We ran DFT-r2SCAN on the N_Ga defect in wurtzite gallium(III) nitride (P63mc, no. 186) (charge +3, Cs symmetry, local vibrational mode: the 4th highest of 6, mostly of atoms other than the defect's N, in a phonon gap) (remark: its lab check passed, but had no case like this) and found that its harmonic wavenumber is 473 cm^-1.
We ran rev-vdW-DF2 on the band of the bend of NH bonded to two Si (2 modes per cell) at the reacting site before the step N-H* + Hf(NMe2)4 → N-Hf(NMe2)3* + HNMe2 on β-Si3N4(10-10) with 4.5 NH2 and 4.5 NH per nm² (1.3 nm² cell) (remark: such values missed their lab check in r2SCAN+rVV10) and found that its intensity-weighted mean harmonic frequency is 1139 cm^-1.
When the band of the Si-O stretch of OH bonded to Si (mixed with the bend of OH bonded to Si; motion of the slab's own bonds; the higher in wavenumber of 2 such; one mode per cell) at the reacting site after the step O-H* + SiCl4 → O-SiCl3* + HCl on SiO2 (amorphous, surface OH: 4.1 nm⁻²) (lateral cell size 1.5 nm²) is calculated with DFT-PBEsol (remark: such values missed their lab check in r2SCAN+rVV10; one small patch, and a learned potential made the glass; another conformer than in r2SCAN+rVV10; the product may have lower forms; less sure, as it couples to atoms that were held), the harmonic wavenumber is 934 cm^-1.
When the band of the umbrella of CH3 bonded to In (2 modes per cell) at the reacting site after the step InMe3 → InMe2* + Me* on bare ruthenium (0001) substrate (lateral cell size 1.0 nm²) is calculated with DFT-PBEsol (remark: such values missed their lab check in r2SCAN+rVV10; the product may have lower forms), the intensity-weighted mean harmonic frequency is 1076 cm^-1.
We ran HSE06 at r2SCAN's lattice on the Si_La–Al_La pair in hexagonal lanthanum(III) oxide (charge -1, C1 symmetry, local vibrational mode: the 3rd highest of 7, mainly a stretch of O-Si) (remark: its lab check passed, but had no case like this; the structure may be metastable in r2SCAN) and found that its harmonic wavenumber is 699 cm^-1.
We ran PBEsol at r2SCAN's lattice on the C_O–Al_Zr pair in hafnium zirconate (Pc, no. 7) (polar orthorhombic phase, Hf and Zr in alternate (001) planes, charge +3, at a 3-fold site of O, C1 symmetry, local vibrational mode: the highest of 3) (remark: its lab check passed, but had no case like this) and found that its harmonic wavenumber is 1334 cm^-1.
We ran DFT-r2SCAN on the Si_Zn–Na_Zn pair in wurtzite zinc(II) oxide (P63mc, no. 186) (charge +1, C1 symmetry, local vibrational mode: the 2nd highest of 4) (remark: its lab check passed, but had no case like this) and found that its harmonic wavenumber is 826 cm^-1, its harmonic frequency with the defect's ²⁸Si replaced by ³⁰Si is 814 cm^-1 and its ω_harm (¹⁶O→¹⁸O, one O at 1.67 Å from defect Si) is 810 cm^-1.
We ran rev-vdW-DF2 on the band of the antisymmetric deformation of CH3 bonded to N (the lower in wavenumber of 2 such; 2 modes per cell) at the reacting site before the step NMe2* + H* → HNMe2 (earlier: HNMe2 dissociates at a bond to H) on bare rhodium (111) substrate (lateral cell size 1.0 nm²) (remark: such values missed their lab check in r2SCAN+rVV10) and found that its intensity-weighted mean harmonic frequency is 1349 cm^-1.
When the Mg_Si–As_Si pair in 4H-carborundum (P63mc, no. 186) (4H polytype, charge -1, C1 symmetry, local vibrational mode: the 2nd highest of 5, mostly of atoms other than the defect's Mg, in a phonon gap) is calculated with RPBE at r2SCAN's lattice (remark: its lab check passed, but had no case like this; the structure may be metastable in r2SCAN), the harmonic wavenumber is 701 cm^-1.
When the band of the antisymmetric Mo-O stretch of O bonded to Mo (one mode per cell) at the reacting site after the step O-H* + O-MoO2Cl* → (O)2MoO2* + HCl (earlier: MoO2Cl2 binds at O-H and loses Cl as HCl) on (2×1)-reconstructed Si(100) surface with each dimer capped by one OH and one H and all OH on the same side of the row (lateral cell size 1.2 nm²) is calculated with r2SCAN+rVV10 (remark: the product may have lower forms), the harmonic wavenumber is 973 cm^-1 and the harmonic frequency with H replaced by D is 973 cm^-1.
We ran DFT-r2SCAN on the Si_Al–Ca_Al pair in wurtzite aluminium nitride (P63mc, no. 186) (charge 0, C1 symmetry, local vibrational mode: the only one, mainly a stretch of N-Si) (remark: may lie within the host's longitudinal optical band) and found that its harmonic wavenumber is 923 cm^-1 and its harmonic frequency with the defect's ²⁸Si replaced by ³⁰Si is 918 cm^-1.
When the band of the bend of OH bonded to Hf (mixed with the bend of OH bonded to two Hf; Hf-O stretch of OH bonded to two Hf; the lower in wavenumber of 2 such; one mode per cell) on HfO2 (amorphous, surface OH: 6.7 nm⁻²) (lateral cell size 1.2 nm²) is calculated with rev-vdW-DF2 (remark: such values missed their lab check in r2SCAN+rVV10; one small patch, and a learned potential made the glass), the harmonic wavenumber is 521 cm^-1.